tetragonal Rb2RuBrCl5 (space group I4mm) by r2SCAN+rVV10 -> in-plane electron effective mass m*ab 18 m_0, c-axis electron effective mass 9.5 m_0
monoclinic Mn15CrO32 (manganese chromium oxide) (space group C2/m) by r2SCAN+U -> electron effective mass me* along the a direction 14 m_0, electron effective mass along b 14 m_0
tetragonal FrCmTe4 (space group P4/nbm) by r2SCAN+rVV10 -> in-plane electron effective mass m*ab 0.55 m_0, c-axis electron effective mass 4.0 m_0
orthorhombic C7H6BrNO (space group P2_12_12_1) by r2SCAN+rVV10 -> electron effective mass me* along the a direction 3.8 m_0, electron effective mass along b 17 m_0